Calculated properties

initially bare β-Si$_3$N$_4$(10$\bar{1}$0) surface at an adsorbed H coverage of 9.1 nm⁻², periodic surface cell, 1.32 nm² in area / r²SCAN+rVV10 (remark: a rebuilt layer, which a real surface needn't reach) / initial mean Bader charge of surface Si later bonded to 1 added H 3.12 e / mean net atomic charge (Bader) after modification, surface Si with 1 added H neighbours 3.12 e / ⟨d(Si–N)⟩ of the intact back bonds before modification for surface Si bonded to 1 of the added H atoms 1.666 Å / d$_{bb}$(Si–N), mean over intact back bonds, after modification, surface Si bonded to 1 added H 1.731 Å